glassy 69.5TiO₂–19.8Nb₂O₅–10.8ZrO₂ (mol%) by r²SCAN+rVV10 (remark: a learned potential made the glass) => mass density (ρ) 4.389 g/cm³, E-modulus 108 GPa, average cation coordination number 5.76, average bond length 1.974 Å, ΔE_form -3.17 eV/atom
glassy 15.6Ga₂O₃–31.2ZnO–30.1GeO₂–23.1WO₃ (mol%) by r²SCAN with HSE06's shift (remark: a learned potential made the glass) => computed E_Tauc 4.04 eV, refractive index at 633 nm 1.890
glassy 81Nb₂O₅–19La₂O₃ (mol%) by r²SCAN+rVV10 (remark: a learned potential made the glass) => average cation coordination number 5.94, average bond length 2.094 Å, ΔE_form -3.04 eV/atom
amorphous As23In11Te39Se27 by r²SCAN+rVV10 (remark: a learned potential made the glass) => mass density (ρ) 5.307 g/cm³, E-modulus 21.0 GPa, average coordination number Z 2.74, average bond length 2.661 Å, ΔE_form -0.0897 eV/atom
glassy Si₀.₅₈Y₀.₃₇Al₀.₀₅O₀.₈₂₂N₀.₆₄₆ by r²SCAN+rVV10 (remark: a learned potential made the glass) => mass density (ρ) 3.899 g/cm³, E-modulus 131 GPa, average cation coordination number 4.98, average bond length 2.030 Å, ΔE_form -2.45 eV/atom
glassy 71.8SiO₂–19.2Y₂O₃–9Al₂O₃ (mol%) by r²SCAN+rVV10 (remark: a learned potential made the glass) => mass density (ρ) 3.406 g/cm³, E-modulus 97.3 GPa, average cation coordination number 4.79, average bond length 1.934 Å, ΔE_form -3.27 eV/atom
glassy H₄₈B₂₂N₂₂C₈ (ρ = 2.335 g/cm³) by r²SCAN with HSE06's shift (remark: a learned potential made the glass; this method failed a lab check: refractive index) => refractive index at 633 nm 2.072
glassy Si₃₆In₉As₆Se₄₉ by r²SCAN+rVV10 (remark: a learned potential made the glass) => mass density (ρ) 3.764 g/cm³, E-modulus 24.6 GPa, average coordination number Z 2.90, average bond length 2.389 Å, ΔE_form -0.297 eV/atom